With r2SCAN, we obtain for Ti3NS3 (P21/m) an average Bader charge of Ti of 1.70 e, an average Bader charge of N of -1.90 e and an average Bader charge of S of -1.07 e.

Calculations on LaRu2Al2B (P4/mmm) with r2SCAN yield an average Bader charge of La of 1.47 e, an average Bader charge of Ru of -1.56 e, an average Bader charge of Al of 1.02 e and an average Bader charge of B of -0.39 e.

Calculations on Hf3Zn7Al2 (R-3m) with r2SCAN yield an average Bader charge of Hf of 1.16 e, an average Bader charge of Zn of -0.65 e and an average Bader charge of Al of 0.52 e.

Calculations on Ba5As2 (C2/c) with r2SCAN+rVV10 yield an average Bader charge of Ba of 0.77 e and an average Bader charge of As of -1.93 e.

Calculations on ordered CaCu2In0.5Ga1.5 (P-4m2) with r2SCAN yield an average Bader charge of Ca of 1.42 e, an average Bader charge of Cu of -0.53 e, an average Bader charge of In of -0.02 e and an average Bader charge of Ga of -0.24 e.

Calculations on La2RuAg (P2/m) with r2SCAN yield an average Bader charge of La of 1.20 e, an average Bader charge of Ru of -1.45 e and an average Bader charge of Ag of -0.95 e.

Calculations on CsRb3Mg2Pb2 (Pm) with r2SCAN yield an average Bader charge of Cs of 0.63 e, an average Bader charge of Rb of 0.69 e, an average Bader charge of Mg of 0.98 e and an average Bader charge of Pb of -2.33 e.

With r2SCAN, we obtain for Sr2RuGa2 (C2/m) an average Bader charge of Sr of 1.28 e, an average Bader charge of Ru of -1.11 e and an average Bader charge of Ga of -0.73 e.

With r2SCAN, we obtain for CaCuAu3 (I4mm) an average Bader charge of Ca of 1.49 e, an average Bader charge of Cu of 0.02 e and an average Bader charge of Au of -0.50 e.

With r2SCAN, we obtain for Hf2TaGe6 (C222) an average Bader charge of Hf of 1.43 e, an average Bader charge of Ta of 0.98 e and an average Bader charge of Ge of -0.64 e.

With r2SCAN+rVV10, we obtain for Cs2In2Br5 (Ima2) an average Bader charge of Cs of 0.87 e, an average Bader charge of In of 0.88 e and an average Bader charge of Br of -0.70 e.

With r2SCAN, we obtain for HfTi2MnCo8 (R3m) an average Bader charge of Hf of 1.53 e, an average Bader charge of Ti of 1.35 e, an average Bader charge of Mn of 0.42 e and an average Bader charge of Co of -0.58 e.

With r2SCAN, we obtain for Hf2RuIr (Cmcm) an average Bader charge of Hf of 1.68 e, an average Bader charge of Ru of -1.34 e and an average Bader charge of Ir of -2.01 e.

With r2SCAN, we obtain for ScHf2Pd4Si4 (Immm) an average Bader charge of Sc of 1.60 e, an average Bader charge of Hf of 1.70 e, an average Bader charge of Pd of -0.95 e and an average Bader charge of Si of -0.30 e.

With r2SCAN, we obtain for La4Pd12Zn (Im-3m) an average Bader charge of La of 1.54 e, an average Bader charge of Pd of -0.53 e and an average Bader charge of Zn of 0.24 e.

Calculations on Sr2CrPd3As4 (P-4m2) with r2SCAN yield an average Bader charge of Sr of 1.43 e, an average Bader charge of Cr of 0.78 e, an average Bader charge of Pd of -0.45 e and an average Bader charge of As of -0.57 e.